Simulation summary

| Crystal | Case | Method | Remark | Ionization energy (adiabatic) [eV] |
|---|---|---|---|---|
| gaseous Ta(NtBu) | name: (tert-butylimido)tantalum | PBE0-D3(BJ)//ωB97X-D3(BJ) | not checked against measurements; a ground state's spin is unsure | 6.74 |